Relaxed structures from a DFT study of interstitial H in amorphous Ga-Sn-Zn oxide (Ga:Sn:Zn = 1:2:4)

They can include metastable forms and reference structures, such as a clean host or a free molecule. Learned potentials proposed many of the starting structures, and made any amorphous part.

A periodic cell (Ga10HO95Sn20Zn40, charge +1), relaxed in r2SCAN:
166
Lattice="12.6092 0 0 0 12.6092 0 0 0 12.6092" pbc="T T T"
O 1.697 6.335 0.005
Zn 3.521 9.448 0.182
Sn 8.52 6.785 0.345
O 3.676 11.335 0.348
Zn 7.022 4.103 0.354
O 12.459 9.533 0.414
O 9.403 10.035 0.444
O 8.237 0.557 0.503
Zn 6.408 12.256 0.603
Zn 9.741 11.927 0.662
O 7.115 8.203 0.888
Zn 10.755 3.274 1.052
O 4.608 6.418 1.132
Ga 2.258 12.193 1.117
O 12.25 1.568 1.34
O 12.344 4.407 1.299
Ga 2.817 6.554 1.481
O 2.538 8.546 1.644
O 2.567 1.301 1.668
Sn 4.447 2.345 1.665
Sn 1.21 2.879 1.738
O 6.392 2.989 1.712
O 3.017 3.904 1.663
O 7.867 5.433 1.749
Ga 11.315 6.063 1.753
O 5.226 0.513 1.906
O 9.727 7.377 1.956
O 6.336 10.717 1.967
Zn 7.855 1.724 2.123
O 0.023 7.253 2.225
Zn 10.045 9.328 2.186
Zn 5.994 5.872 2.31
Sn 0.554 9.273 2.271
O 9.691 2.449 2.444
O 1.328 11.197 2.361
O 9.999 11.961 2.629
Zn 11.018 0.995 2.747
Ga 6.757 8.922 2.654
O 10.558 5.194 3.202
O 2.409 5.967 3.191
Zn 3.322 9.345 3.339
O 8.422 9.653 3.279
O 11.549 9.668 3.397
O 5.031 8.534 3.452
Sn 5.561 11.928 3.49
O 7.468 0.432 3.607
O 4.264 2.712 3.631
Ga 3.149 4.295 3.632
Sn 8.852 6.225 3.573
O 7.084 7.22 3.64
O 1.226 3.31 3.653
Ga 8.518 11.499 3.754
O 5.007 5.302 3.91
O 3.732 11.136 3.896
Zn 0.874 6.721 3.961
Zn 1.411 12.078 4.045
Zn 9.857 3.548 4.076
O 1.534 8.828 4.095
O 12.22 0.591 4.228
Zn 11.343 11.383 4.334
O 8.283 4.552 4.554
Sn 5.115 7.121 4.887
O 6.7 10.866 4.868
Zn 0.97 1.979 4.965
O 9.779 7.398 4.989
O 2.466 0.727 5.125
H 11.343 1.754 5.087
Zn 6.457 4.427 5.055
Zn 9.044 9.165 5.121
O 5.217 0.48 5.191
O 9.612 11.093 5.244
O 11.141 2.705 5.293
Zn 7.041 1.204 5.514
Sn 4.021 2.11 5.549
O 2.967 3.825 5.504
O 0.433 11.054 5.541
O 12.6 7.095 5.625
O 3.22 7.025 5.696
Zn 3.598 11.841 5.718
Sn 0.466 9.075 5.799
O 5.895 2.871 6.038
O 6.216 6.035 6.206
Zn 2.515 5.374 6.402
O 8.584 1.188 6.534
O 5.315 8.468 6.478
O 7.924 8.897 6.636
O 10.596 4.949 6.66
Sn 10.765 6.989 6.68
Sn 6.365 10.226 6.747
Zn 9.214 12.009 6.913
O 0.612 1.886 7.049
Sn 11.907 3.425 7.016
O 11.454 8.963 7.096
Zn 0.158 12.169 7.133
O 4.554 11.118 7.166
O 0.701 4.833 7.324
Zn 3.435 7.986 7.321
O 3.686 1.635 7.523
Sn 6.999 7.293 7.55
O 1.543 9.088 7.529
O 8.892 6.566 7.693
O 10.976 12.233 7.773
Zn 6.109 2.966 7.915
Ga 9.291 4.743 8.013
O 7.587 11.356 7.965
O 1.844 12.151 8.078
O 3.177 5.672 8.223
Zn 8.869 1.835 8.296
Zn 4.716 0.124 8.384
O 10.594 3.008 8.434
O 7.903 3.617 8.356
Zn 2.889 10.551 8.507
Sn 1.939 1.472 8.681
O 11.429 6.921 8.655
O 6.595 8.927 8.786
Sn 12.563 8.649 8.947
O 6.237 1.222 8.994
O 6.344 6.098 9.047
O 3.805 8.766 9.007
Sn 1.358 5.261 9.152
Zn 8.248 9.845 9.24
Ga 4.652 5.426 9.307
O 5.184 3.677 9.515
O 1.92 3.375 9.569
O 1.404 7.222 9.581
O 12.596 10.522 9.732
O 4.383 11.202 9.734
Sn 10.956 12.007 9.737
O 9.107 0.6 9.854
O 12.57 1.032 9.892
O 9.549 4.971 9.934
O 9.929 10.267 9.908
Zn 7.257 12.278 9.878
Ga 5.379 9.631 10.05
Zn 7.481 4.766 10.127
O 3.345 1.177 10.219
Zn 10.961 3.48 10.255
Ga 3.054 7.842 10.432
O 12.327 5.009 10.468
Sn 10.683 6.468 10.6
Sn 5.64 2.133 10.752
O 3.879 6.2 10.776
O 6.986 10.496 10.825
O 11.834 8.096 10.914
O 9.154 7.709 11.249
Zn 2.792 2.792 11.273
O 7.421 2.996 11.305
Zn 3.925 12.222 11.291
O 2.085 9.115 11.39
O 5.881 0.29 11.474
O 4.785 8.64 11.517
Zn 8.851 1.597 11.569
Zn 10.433 9.363 11.583
Zn 0.731 10.614 11.554
O 10.685 2.478 11.842
O 11.069 12.247 11.785
Sn 12.433 1.176 11.923
O 7.05 5.74 11.854
Zn 5.371 6.813 12.027
O 1.126 2.844 12.223
O 4.456 2.789 12.237
Zn 0.618 4.821 12.215
Zn 0.704 7.914 12.24
O 1.258 12.368 12.165
Zn 7.56 9.746 12.446
O 10.429 5.773 12.606

A periodic cell (Ga10HO95Sn20Zn40, charge +1), relaxed in HSE06:
166
Lattice="12.6092 0 0 0 12.6092 0 0 0 12.6092" pbc="T T T"
O 10.448 5.794 0.001
O 1.695 6.331 0.011
Zn 3.507 9.459 0.162
O 3.639 11.351 0.309
Zn 7.024 4.119 0.357
Sn 8.53 6.784 0.352
O 12.487 9.537 0.422
O 8.215 0.556 0.517
O 9.395 10.007 0.455
Zn 6.39 12.285 0.602
Zn 9.7 11.903 0.701
O 7.118 8.188 0.891
Zn 10.755 3.276 1.085
O 4.605 6.411 1.13
Ga 2.234 12.196 1.104
O 12.349 4.404 1.308
O 12.238 1.573 1.363
Ga 2.819 6.559 1.475
O 2.558 1.302 1.643
Sn 4.435 2.338 1.638
O 3.006 3.889 1.636
O 2.538 8.551 1.643
Sn 1.209 2.87 1.716
O 6.374 2.968 1.672
O 7.871 5.437 1.744
Ga 11.323 6.07 1.751
O 5.205 0.51 1.913
O 9.723 7.369 1.961
O 6.333 10.712 1.967
Zn 7.852 1.728 2.13
O 0.019 7.271 2.22
Zn 10.044 9.319 2.197
Zn 5.996 5.912 2.324
Sn 0.565 9.285 2.273
O 1.351 11.197 2.378
O 9.687 2.45 2.477
Ga 6.762 8.92 2.651
O 9.989 11.963 2.658
Zn 11.01 0.993 2.775
O 10.56 5.205 3.194
O 2.407 5.962 3.178
Zn 3.334 9.339 3.333
O 8.416 9.653 3.285
O 11.562 9.681 3.381
O 5.043 8.513 3.456
Sn 5.574 11.92 3.476
O 7.465 0.419 3.601
O 4.27 2.735 3.591
O 1.245 3.296 3.624
Ga 3.122 4.285 3.606
Sn 8.862 6.231 3.57
O 7.106 7.223 3.637
Ga 8.514 11.49 3.771
O 5.018 5.324 3.922
Zn 0.875 6.738 3.945
O 3.771 11.117 3.892
Zn 9.879 3.566 4.092
O 1.532 8.835 4.101
Zn 1.376 12.083 4.068
O 12.214 0.592 4.255
Zn 11.329 11.374 4.356
O 8.298 4.57 4.549
Sn 5.119 7.124 4.898
O 6.704 10.878 4.877
Zn 0.985 1.988 4.965
O 9.777 7.389 5.003
O 2.488 0.739 5.105
H 11.375 1.774 5.107
Zn 6.473 4.455 5.057
Zn 9.023 9.15 5.124
O 5.23 0.491 5.152
O 11.182 2.725 5.308
O 9.601 11.077 5.257
Zn 7.059 1.209 5.492
Sn 4.058 2.118 5.487
O 2.973 3.804 5.482
O 12.591 7.108 5.614
O 0.414 11.037 5.57
O 3.243 7.008 5.713
Zn 3.628 11.857 5.685
Sn 0.471 9.065 5.804
O 5.913 2.877 6.015
O 6.232 6.065 6.209
Zn 2.574 5.345 6.42
O 5.308 8.486 6.468
O 8.577 1.174 6.55
O 7.908 8.889 6.643
O 10.611 4.964 6.676
Sn 10.773 6.992 6.684
Sn 6.362 10.217 6.735
Zn 9.208 11.998 6.925
Sn 11.922 3.449 7.03
O 0.658 1.953 7.05
O 11.474 8.944 7.106
O 4.563 11.125 7.146
Zn 0.134 12.069 7.23
O 0.703 4.854 7.325
Zn 3.438 8.032 7.299
O 3.762 1.635 7.456
O 1.546 9.102 7.522
Sn 7.013 7.289 7.564
O 8.9 6.569 7.697
O 10.95 12.203 7.811
Zn 6.131 2.97 7.902
Ga 9.314 4.754 8.032
O 7.556 11.34 7.963
O 1.842 12.197 8.098
Zn 8.88 1.848 8.298
O 3.175 5.616 8.251
Zn 4.779 0.107 8.361
O 10.61 3.03 8.431
O 7.921 3.63 8.356
Zn 2.902 10.576 8.507
Sn 2.056 1.53 8.554
O 11.419 6.932 8.665
O 6.599 8.897 8.794
O 6.247 1.235 8.997
O 6.347 6.079 9.034
Sn 12.569 8.636 8.952
O 3.804 8.772 9.002
Sn 1.354 5.252 9.146
Zn 8.239 9.853 9.237
Ga 4.66 5.418 9.322
O 1.881 3.343 9.538
O 5.173 3.665 9.501
O 1.409 7.211 9.554
O 12.584 10.499 9.715
O 4.408 11.198 9.713
Sn 10.909 12.048 9.783
O 9.078 0.614 9.87
O 9.572 4.974 9.945
O 9.905 10.303 9.937
Zn 7.25 12.281 9.896
O 12.351 1.004 9.96
Ga 5.384 9.621 10.043
O 3.345 1.173 10.15
Zn 7.501 4.775 10.133
Zn 10.99 3.45 10.267
Ga 3.055 7.841 10.415
O 12.344 5.008 10.463
Sn 10.694 6.467 10.61
Sn 5.638 2.145 10.741
O 3.893 6.217 10.771
O 6.978 10.488 10.824
O 11.839 8.086 10.915
Zn 2.733 2.707 11.26
O 7.398 3.006 11.305
O 9.167 7.696 11.262
Zn 3.939 12.23 11.258
O 2.085 9.106 11.371
O 5.879 0.306 11.458
O 4.785 8.65 11.513
Zn 0.722 10.612 11.534
Zn 8.832 1.606 11.592
Zn 10.432 9.368 11.579
O 10.645 2.494 11.88
O 7.064 5.756 11.856
O 11.007 12.221 11.851
Sn 12.357 1.148 11.962
Zn 5.373 6.827 12.034
O 4.414 2.729 12.21
O 1.081 2.819 12.214
Zn 0.614 4.816 12.223
Zn 0.714 7.92 12.244
O 1.207 12.373 12.174
Zn 7.568 9.718 12.433

A periodic cell (Ga10HO95Sn20Zn40, charge +1), relaxed in r2SCAN:
166
Lattice="12.6092 0 0 0 12.6092 0 0 0 12.6092" pbc="T T T"
Zn 3.529 9.447 0.174
Zn 7.063 4.084 0.343
Sn 8.516 6.787 0.342
O 3.7 11.333 0.336
O 12.447 9.53 0.394
O 9.393 10.046 0.444
O 8.222 0.591 0.525
Zn 6.42 12.238 0.61
Zn 9.721 11.941 0.68
O 7.109 8.21 0.884
Zn 10.764 3.273 1.085
O 4.614 6.423 1.129
Ga 2.273 12.181 1.097
O 12.24 1.602 1.348
O 12.363 4.42 1.299
Sn 4.497 2.356 1.528
Ga 2.824 6.592 1.466
O 2.598 1.304 1.626
O 2.548 8.546 1.637
Sn 1.223 2.895 1.705
O 3.109 3.889 1.685
O 7.88 5.406 1.724
Ga 11.314 6.08 1.738
O 6.382 3.038 1.766
O 5.234 0.533 1.89
O 9.709 7.378 1.956
O 6.303 10.729 2.001
Zn 7.882 1.744 2.169
O 0.028 7.262 2.202
Zn 10.012 9.331 2.189
Zn 5.994 5.817 2.285
Sn 0.545 9.274 2.252
O 1.414 11.133 2.333
O 9.698 2.48 2.49
Ga 6.732 8.912 2.65
O 9.935 11.982 2.635
Zn 10.982 1.024 2.81
O 10.576 5.205 3.182
O 2.388 5.976 3.16
Zn 3.31 9.362 3.343
O 8.388 9.639 3.29
O 11.534 9.667 3.37
H 3.272 1.822 3.476
O 5.013 8.52 3.463
Sn 5.536 11.959 3.513
O 7.428 0.447 3.632
O 4.058 2.399 3.605
O 1.366 3.249 3.621
Ga 3.124 4.322 3.618
Sn 8.852 6.188 3.563
O 7.055 7.163 3.61
Ga 8.482 11.494 3.766
O 5.002 5.192 3.872
Zn 0.865 6.745 3.95
O 3.703 11.165 3.918
O 12.333 0.409 4.004
Zn 1.457 12.022 4.032
O 1.519 8.832 4.09
Zn 10.035 3.557 4.184
Zn 11.334 11.368 4.322
O 8.341 4.496 4.543
Zn 0.646 1.92 4.853
Sn 5.104 7.065 4.859
O 6.68 10.891 4.879
O 9.756 7.379 4.983
O 2.4 0.804 5.138
Zn 6.523 4.402 5.061
Zn 9.048 9.155 5.117
O 5.165 0.493 5.245
O 11.478 2.793 5.18
O 9.604 11.084 5.24
Zn 7.011 1.184 5.543
O 3.101 3.89 5.477
O 12.594 7.1 5.619
O 0.456 11.054 5.569
Sn 3.955 2.11 5.719
O 3.215 7 5.667
Zn 3.528 11.873 5.749
Sn 0.461 9.081 5.809
O 5.862 2.869 6.026
O 6.228 6.004 6.172
Zn 2.452 5.374 6.392
O 8.566 1.193 6.545
O 5.318 8.423 6.467
O 7.91 8.894 6.618
O 10.585 4.96 6.68
Sn 10.755 6.985 6.675
Sn 6.344 10.21 6.744
Zn 9.219 12.015 6.904
Sn 11.91 3.397 6.975
O 11.439 8.958 7.094
Zn 0.163 12.257 7.106
O 0.596 1.826 7.172
O 4.526 11.09 7.152
O 0.708 4.817 7.316
Zn 3.439 7.944 7.315
Sn 6.987 7.286 7.524
O 1.537 9.046 7.536
O 3.66 1.625 7.635
O 8.879 6.577 7.707
O 10.971 12.227 7.784
Zn 6.153 2.967 7.898
Ga 9.302 4.75 8.024
O 7.581 11.346 7.952
O 1.847 12.121 8.104
O 3.166 5.694 8.202
Zn 8.91 1.837 8.295
Zn 4.706 0.082 8.391
O 10.598 3.015 8.428
O 7.915 3.618 8.362
Zn 2.872 10.52 8.507
O 11.427 6.917 8.653
Sn 1.875 1.434 8.768
O 6.588 8.924 8.769
Sn 12.555 8.644 8.945
O 6.234 1.201 8.968
O 6.328 6.096 9.021
O 3.803 8.751 8.998
Sn 1.344 5.263 9.144
Zn 8.246 9.835 9.219
Ga 4.639 5.418 9.283
O 5.192 3.672 9.477
O 1.929 3.396 9.576
O 1.395 7.215 9.6
O 12.581 10.514 9.742
O 4.382 11.191 9.731
Sn 10.948 11.99 9.742
O 9.104 0.6 9.859
O 12.582 1.03 9.929
O 9.54 4.974 9.943
O 9.912 10.26 9.922
Zn 7.27 12.268 9.855
Ga 5.375 9.619 10.04
Zn 7.475 4.783 10.116
Zn 10.96 3.478 10.25
O 3.319 1.18 10.276
Ga 3.054 7.83 10.429
O 12.315 5.01 10.463
Sn 10.675 6.474 10.597
Sn 5.654 2.129 10.705
O 3.881 6.184 10.763
O 6.976 10.498 10.813
O 11.829 8.095 10.91
Zn 2.806 2.849 11.251
O 7.421 2.995 11.302
O 9.147 7.721 11.255
Zn 3.944 12.22 11.287
O 2.091 9.116 11.385
O 5.882 0.31 11.485
O 4.784 8.627 11.507
Zn 0.736 10.611 11.548
Zn 8.858 1.596 11.575
Zn 10.45 9.37 11.602
O 7.05 5.741 11.844
O 11.046 12.257 11.79
O 10.683 2.493 11.851
Sn 12.416 1.177 11.95
Zn 5.367 6.797 12.014
O 1.148 2.858 12.224
O 4.498 2.873 12.17
Zn 0.603 4.838 12.201
Zn 0.705 7.912 12.224
O 1.236 12.362 12.181
Zn 7.576 9.721 12.407
O 10.436 5.788 12.602
O 1.708 6.337 12.601

A periodic cell (Ga10HO95Sn20Zn40, charge +1), relaxed in HSE06:
166
Lattice="12.6092 0 0 0 12.6092 0 0 0 12.6092" pbc="T T T"
O 1.711 6.332 0
Zn 3.522 9.452 0.157
Sn 8.521 6.785 0.35
O 3.678 11.338 0.323
Zn 7.075 4.096 0.359
O 12.473 9.53 0.401
O 9.402 10.037 0.436
O 8.226 0.585 0.524
Zn 6.416 12.257 0.622
Zn 9.717 11.928 0.681
O 7.119 8.207 0.883
Zn 10.786 3.254 1.086
O 4.608 6.424 1.129
Ga 2.262 12.178 1.099
O 12.247 1.601 1.339
O 12.369 4.412 1.304
Sn 4.496 2.342 1.531
Ga 2.822 6.598 1.468
O 2.598 1.298 1.624
O 2.545 8.55 1.637
Sn 1.234 2.882 1.691
O 6.376 3.013 1.744
O 3.116 3.869 1.678
O 7.877 5.415 1.724
Ga 11.314 6.079 1.735
O 5.226 0.528 1.909
O 9.701 7.371 1.956
O 6.296 10.729 2.016
Zn 7.892 1.736 2.17
O 0.02 7.271 2.191
Zn 10.006 9.322 2.187
Zn 5.993 5.862 2.299
Sn 0.553 9.276 2.253
O 1.431 11.126 2.349
O 9.709 2.478 2.494
Ga 6.733 8.918 2.644
O 9.934 11.984 2.636
Zn 10.992 1.016 2.806
O 10.57 5.222 3.179
O 2.38 5.966 3.151
Zn 3.314 9.362 3.344
O 8.382 9.648 3.288
O 11.54 9.67 3.343
H 3.264 1.841 3.476
O 5.016 8.502 3.463
Sn 5.542 11.952 3.519
O 7.429 0.437 3.631
O 4.054 2.405 3.6
O 1.371 3.236 3.596
Ga 3.119 4.318 3.605
Sn 8.853 6.197 3.564
O 7.07 7.174 3.605
Ga 8.486 11.495 3.764
O 5.004 5.214 3.882
Zn 0.853 6.75 3.934
O 3.73 11.152 3.931
O 12.32 0.409 4.027
Zn 1.437 12.026 4.044
O 1.511 8.828 4.095
Zn 10.039 3.573 4.175
Zn 11.326 11.354 4.316
O 8.339 4.514 4.534
Zn 0.643 1.931 4.85
Sn 5.102 7.072 4.867
O 6.676 10.903 4.897
O 9.742 7.379 4.996
O 2.407 0.807 5.13
Zn 6.521 4.417 5.071
Zn 9.016 9.154 5.118
O 5.166 0.509 5.228
O 11.491 2.833 5.189
O 9.596 11.081 5.237
Zn 7.011 1.188 5.538
O 3.095 3.875 5.459
O 12.571 7.109 5.607
O 0.433 11.029 5.567
Sn 3.958 2.11 5.711
O 3.233 6.983 5.68
Zn 3.547 11.886 5.742
Sn 0.458 9.067 5.811
O 5.854 2.877 6.039
O 6.239 6.037 6.165
Zn 2.495 5.348 6.415
O 5.312 8.44 6.458
O 8.552 1.186 6.56
O 7.891 8.899 6.628
O 10.594 4.98 6.705
Sn 10.75 6.995 6.677
Sn 6.332 10.214 6.745
Zn 9.213 12.012 6.901
Sn 11.915 3.415 6.98
O 11.448 8.944 7.098
Zn 0.146 12.228 7.111
O 0.581 1.84 7.177
O 4.534 11.108 7.157
O 0.709 4.821 7.325
Zn 3.438 7.977 7.297
Sn 6.986 7.293 7.528
O 1.525 9.037 7.527
O 3.635 1.626 7.614
O 8.872 6.587 7.702
O 10.961 12.219 7.801
Zn 6.169 2.965 7.914
O 7.567 11.335 7.949
Ga 9.307 4.771 8.036
O 1.832 12.121 8.096
O 3.168 5.649 8.229
Zn 8.941 1.852 8.291
Zn 4.677 0.107 8.414
O 10.618 3.031 8.429
O 7.932 3.628 8.37
Zn 2.88 10.535 8.511
Sn 1.852 1.428 8.749
O 11.404 6.938 8.663
O 6.579 8.909 8.769
Sn 12.559 8.629 8.942
O 6.222 1.21 8.99
O 6.326 6.086 9.002
O 3.795 8.758 8.991
Sn 1.345 5.251 9.144
Zn 8.239 9.837 9.203
Ga 4.647 5.408 9.299
O 5.209 3.668 9.508
O 1.897 3.383 9.573
O 1.396 7.202 9.577
O 12.563 10.488 9.738
O 4.389 11.188 9.732
Sn 10.941 11.99 9.749
Zn 7.269 12.268 9.842
O 9.106 0.601 9.856
O 12.572 1.004 9.934
O 9.554 4.993 9.946
O 9.898 10.278 9.928
Ga 5.377 9.62 10.036
Zn 7.486 4.8 10.122
O 3.261 1.144 10.241
Zn 10.975 3.497 10.253
Ga 3.055 7.828 10.411
O 12.325 5.026 10.465
Sn 10.683 6.481 10.607
Sn 5.702 2.14 10.73
O 3.892 6.199 10.76
O 6.977 10.493 10.801
O 11.838 8.086 10.91
Zn 2.797 2.799 11.23
O 7.444 3.002 11.32
O 9.157 7.712 11.27
Zn 3.953 12.23 11.279
O 2.095 9.104 11.369
O 5.885 0.317 11.485
O 4.787 8.634 11.499
Zn 0.738 10.603 11.538
Zn 8.881 1.585 11.577
Zn 10.457 9.37 11.585
O 10.7 2.491 11.845
O 7.059 5.752 11.85
O 11.035 12.268 11.783
Sn 12.414 1.17 11.945
Zn 5.365 6.808 12.021
O 1.146 2.846 12.223
O 4.484 2.807 12.166
Zn 0.607 4.833 12.209
Zn 0.718 7.913 12.227
O 1.209 12.354 12.2
Zn 7.603 9.69 12.373
O 10.444 5.801 12.603

A periodic cell (Ga10HO95Sn20Zn40, charge +1), relaxed in r2SCAN:
166
Lattice="12.6092 0 0 0 12.6092 0 0 0 12.6092" pbc="T T T"
Zn 3.525 9.444 0.187
Sn 8.52 6.799 0.348
O 3.702 11.336 0.339
Zn 7.061 4.111 0.374
O 12.439 9.512 0.384
O 9.39 10.043 0.45
O 8.216 0.576 0.521
Zn 6.391 12.255 0.623
Zn 9.715 11.936 0.681
O 7.107 8.215 0.891
Zn 10.763 3.248 1.071
O 4.619 6.409 1.129
Ga 2.281 12.183 1.113
O 12.224 1.585 1.344
O 12.35 4.401 1.278
Ga 2.829 6.554 1.471
O 3.036 3.891 1.635
O 2.547 8.522 1.64
Sn 4.453 2.356 1.664
Sn 1.214 2.875 1.715
O 6.387 2.994 1.713
O 7.876 5.43 1.743
Ga 11.312 6.053 1.727
O 2.557 1.264 1.771
O 5.197 0.516 1.92
O 9.719 7.385 1.956
O 6.302 10.733 2.01
Zn 7.867 1.744 2.154
O 0.029 7.229 2.204
Sn 0.54 9.23 2.238
Zn 10.006 9.336 2.192
Zn 6.002 5.874 2.312
O 1.427 11.081 2.311
O 9.688 2.473 2.478
O 9.927 11.969 2.643
Ga 6.736 8.922 2.656
Zn 10.965 1.009 2.795
O 10.576 5.209 3.188
O 2.409 5.966 3.176
Zn 3.299 9.363 3.345
O 8.387 9.654 3.298
O 11.537 9.658 3.356
O 5.017 8.555 3.472
Sn 5.527 11.95 3.519
O 7.426 0.455 3.632
O 4.232 2.693 3.644
O 1.297 3.295 3.625
Ga 3.124 4.291 3.622
Sn 8.862 6.214 3.567
O 7.08 7.211 3.631
Ga 8.466 11.502 3.775
H 2.724 1.067 3.934
O 5.023 5.297 3.906
Zn 0.859 6.699 3.944
O 12.305 0.38 4.015
O 3.68 11.169 3.964
Zn 1.33 11.864 4.034
O 1.511 8.822 4.086
Zn 9.988 3.563 4.162
Zn 11.281 11.341 4.32
O 8.332 4.533 4.548
O 2.415 0.876 4.849
Zn 0.529 1.966 4.785
Sn 5.098 7.116 4.887
O 6.673 10.919 4.906
Zn 6.509 4.461 5.047
O 9.773 7.394 4.992
Zn 9.024 9.151 5.124
O 5.149 0.544 5.203
O 11.383 2.775 5.193
O 9.578 11.083 5.255
Zn 7.028 1.207 5.523
O 3.028 3.935 5.512
Sn 4.065 2.254 5.616
O 12.606 7.062 5.626
O 0.423 11.015 5.576
O 3.199 7.053 5.686
Sn 0.48 9.037 5.816
Zn 3.584 11.93 5.767
O 5.943 2.915 6.068
O 6.219 6.043 6.2
Zn 2.411 5.438 6.394
O 5.304 8.466 6.487
O 8.553 1.185 6.567
O 7.904 8.901 6.636
O 10.571 4.961 6.687
Sn 10.756 6.982 6.687
Sn 6.348 10.226 6.771
Zn 9.194 12.007 6.922
Sn 11.896 3.397 6.964
O 0.585 1.806 7.078
O 11.457 8.945 7.094
Zn 0.109 12.207 7.112
O 4.551 11.138 7.18
O 0.686 4.814 7.329
Zn 3.442 7.966 7.334
O 3.618 1.575 7.46
O 1.546 9.045 7.543
Sn 6.99 7.293 7.555
O 8.881 6.582 7.722
O 10.945 12.21 7.791
Zn 6.167 2.968 7.949
Ga 9.297 4.755 8.034
O 7.583 11.343 7.988
O 1.865 12.113 7.963
O 3.166 5.666 8.214
Zn 8.924 1.833 8.309
Zn 4.679 0.135 8.43
O 10.614 3 8.433
O 7.929 3.613 8.399
Zn 2.89 10.53 8.495
Sn 1.871 1.428 8.668
O 11.43 6.915 8.661
O 6.596 8.913 8.798
O 6.221 1.22 9.004
O 6.333 6.075 9.038
Sn 12.567 8.637 8.954
O 3.809 8.751 9.014
Sn 1.35 5.241 9.151
Ga 4.64 5.406 9.297
Zn 8.252 9.828 9.258
O 5.164 3.652 9.521
O 1.905 3.35 9.551
O 1.403 7.202 9.601
O 0 10.516 9.731
O 4.373 11.179 9.74
Sn 10.953 11.985 9.752
O 9.106 0.591 9.87
O 12.575 0.977 9.905
O 9.555 4.973 9.949
O 9.932 10.247 9.933
Zn 7.259 12.272 9.868
Zn 7.495 4.79 10.14
Ga 5.374 9.618 10.058
O 3.292 1.115 10.161
Zn 10.972 3.481 10.25
Ga 3.057 7.824 10.437
O 12.328 5.003 10.474
Sn 10.682 6.474 10.604
Sn 5.687 2.138 10.773
O 3.886 6.183 10.773
O 6.978 10.492 10.822
O 11.839 8.09 10.91
Zn 2.795 2.752 11.216
O 7.444 3.009 11.325
O 9.155 7.725 11.257
Zn 3.93 12.221 11.283
O 2.092 9.109 11.392
O 5.886 0.284 11.477
O 4.785 8.627 11.524
Zn 8.867 1.587 11.583
Zn 10.469 9.368 11.621
Zn 0.745 10.608 11.553
O 10.69 2.476 11.837
O 11.056 12.237 11.803
Sn 12.421 1.162 11.937
O 7.057 5.748 11.856
Zn 5.371 6.8 12.021
O 4.431 2.717 12.223
O 1.147 2.812 12.215
Zn 0.637 4.805 12.203
Zn 0.715 7.894 12.215
O 1.256 12.363 12.186
Zn 7.571 9.73 12.421
O 10.426 5.783 12.601
O 1.712 6.322 12.604
